Simulation summary

The (0001) surface of Ti6Ta2Mo [P-3] (8.4 Å film) was studied in PBEsol (remark: doubtful: the cells may differ in a second way, such as a distortion that only some of them made, so their differences needn't come from the stated change), where its D(E) averaged from about 0.2 eV below to about 0.2 eV above EF equals 1.497 states/eV per atom.
Within HSE06, the (100) face of EuC2 (europium dicarbide) [I4/mmm, tetragonal] (7.6-Å-thick slab) is found to have a D(E) averaged from about 0.2 eV below to about 0.2 eV above EF of 0.295 states/eV per atom, a DOS spin polarization near EF of 71.27 % and a largest local magnetic moment (spin contribution) of 6.837 μB.
PdGaAl [I4mm, tetragonal] was studied in LDA, where its D(E) averaged from about 0.2 eV below to about 0.2 eV above EF equals 0.234 states/eV per atom and its mean magnitude of the group velocity on the Fermi surface equals 10.28 10⁵ m/s.
A (010)-cut slab of Ca6Pt5Ag (roughly 7 Å in thickness, corresponding to a {110} face of the cubic parent) was studied in r2SCAN (remark: doubtful), where its D(E) averaged from about 0.2 eV below to about 0.2 eV above EF equals 0.250 states/eV per atom.
Co2PtCu2 [Immm, orthorhombic] was studied in optPBE-vdW, where its D(E) averaged from about 0.2 eV below to about 0.2 eV above EF equals 0.877 states/eV per atom, its DOS spin polarization near EF equals -56.88 % and its largest local magnetic moment (spin contribution) equals 1.634 μB.
AgCu5 [Amm2, orthorhombic] was studied in HSE06, where its D(E) averaged from about 0.2 eV below to about 0.2 eV above EF equals 0.243 states/eV per atom.
The (010) face of LaNi2Zn5 [Immm, orthorhombic] (3.6-Å-thick slab) was studied in mBEEF, where its D(E) averaged from about 0.2 eV below to about 0.2 eV above EF equals 0.342 states/eV per atom.
Within r²SCAN+SOC, the (11-20) face of Hf4C2AsSe [P-6m2, hexagonal] (5.1-Å-thick slab) is found to have a D(E) averaged from about 0.2 eV below to about 0.2 eV above EF of 0.565 states/eV per atom.
The (010) face of NbFeGe [Pnma, orthorhombic] (7.6-Å-thick slab) was studied in HSE12s, where its D(E) averaged from about 0.2 eV below to about 0.2 eV above EF equals 0.319 states/eV per atom, its DOS spin polarization near EF equals -9.25 % and its largest local magnetic moment (spin contribution) equals 3.471 μB.
Within r2SCAN, the (11-20) face of Nb2Ru [P-3m1, trigonal] (4.5-Å-thick slab) is found to have a D(E) averaged from about 0.2 eV below to about 0.2 eV above EF of 1.067 states/eV per atom.
Within r²SCAN+SOC, La2Rh2Pd [P4/mbm, tetragonal] is found to have a D(E) averaged from about 0.2 eV below to about 0.2 eV above EF of 0.419 states/eV per atom.
Within PBEsol, the (11-20) face of La3GeS2 [P-3m1, trigonal] (8.5-Å-thick slab) is found to have a D(E) averaged from about 0.2 eV below to about 0.2 eV above EF of 0.610 states/eV per atom.
The (11-20) face of Zr2PbC MAX phase (8.4-Å-thick slab) was studied in vdW-DF3-opt1, where its D(E) averaged from about 0.2 eV below to about 0.2 eV above EF equals 0.535 states/eV per atom.
The (110) face of Y2RhPd [Fm-3m, cubic] (7.3-Å-thick slab) was studied in PBEsol (remark: doubtful), where its D(E) averaged from about 0.2 eV below to about 0.2 eV above EF equals 0.729 states/eV per atom.
Within HSE06, the (101) face of BaMgAu [P4/nmm, tetragonal] (11.9-Å-thick slab) is found to have a D(E) averaged from about 0.2 eV below to about 0.2 eV above EF of 0.682 states/eV per atom.
Cu2Zn3 [Fdd2, orthorhombic] was studied in optB88-vdW, where its D(E) averaged from about 0.2 eV below to about 0.2 eV above EF equals 0.234 states/eV per atom.